When 4H-SiC:Tl (P63mc, 1.56% of Si sites, [Tl] = 7.6×10²⁰ cm⁻³) (neutral dopants periodically arranged on hexagonal sites (4 C neighbors, symmetry 3m), undoped lattice constants from r2SCAN, SOC omitted) is calculated with LAK on r2SCAN geometries (remark: not checked against measurements; another form is close in energy, and other methods may prefer it), the magnetic moment per dopant atom is 0.98 μB, the μ(Tl) is 0.07 μB and the magnetic moment on the neighbours of Tl is 0.28 μB.
We ran DFT-r2SCAN on a 3C-SiC crystal (F-43m) with 1.5×10²¹ vanadium atoms per cubic centimeter incorporated on 3.12% of its silicon sites (ordered neutral dopants, r2SCAN lattice parameters of the pristine host, site symmetry -42m, spin-orbit coupling neglected) (remark: not checked against measurements; another form is close in energy, and other methods may prefer it) and found that its magnetic moment per dopant atom is 1 μB, its μ(V) is 0.96 μB and its magnetic moment on the neighbours of V is -0.08 μB.
When HfS2 (P-3m1) with 11.1% of the Hf sites occupied by V (1.7×10²¹ cm⁻³) (neutral dopants periodically arranged in the layered bulk, cell fixed to the undoped r2SCAN+rVV10 one, spin-orbit interaction omitted) is calculated with TASK on r2SCAN+rVV10 geometries (remark: not checked against measurements), the magnetic moment per dopant atom is 1 μB, the μ(V) is 1.38 μB and the magnetic moment on the neighbours of V is -0.30 μB.
When InAlP2, P-4m2 phase, with 6.25% of P replaced by Si (1.4 × 10^21 cm^-3) (ordered alloy, periodically repeated neutral dopants, lattice constants fixed at the undoped r2SCAN values, no SOC) is calculated with LAK on r2SCAN geometries (remark: not checked against measurements), the magnetic moment per dopant atom is 0.87 μB, the μ(Si) is 0.12 μB and the magnetic moment on the neighbours of Si is 0.12 μB.
We ran r2SCAN on r2SCAN+rVV10 geometries on 2H-MoSe2 (P63/mmc) with Fe on 4.17% of the Mo sites (6.7×10²⁰ cm⁻³) (bulk layered crystal, periodic array of neutral dopants, at the undoped r2SCAN+rVV10 lattice, site symmetry mm2, no spin-orbit coupling) (remark: not checked against measurements; another form is close in energy, and other methods may prefer it) and found that its magnetic moment per dopant atom is 2 μB, its μ(Fe) is 1.87 μB and its magnetic moment on the neighbours of Fe is -0.19 μB.